Computed values

Sn$_{2}$SiGe$_{3}$ in P3m1, No. 156 by WC => calculated occupied-unoccupied gap 0.000 eV
alpha-Si$_{3}$N$_{4}$ in P31c, No. 159, substitutional O on the N site (site 3 of 4), site fraction 1/16 by GFN1-xTB (tight binding) => calculated occupied-unoccupied gap 0.000 eV
Mo$_{2}$S$_{2}$SeTe in P3m1, No. 156 by PBE+rVV10L => calculated occupied-unoccupied gap 0.000 eV
SnBi$_{4}$Te$_{7}$ in P$\bar{3}$m1, No. 164, neutral Te on the Bi site (site 2 of 2), supercell of 36 atoms by DFT (LDA) => calculated occupied-unoccupied gap 0.000 eV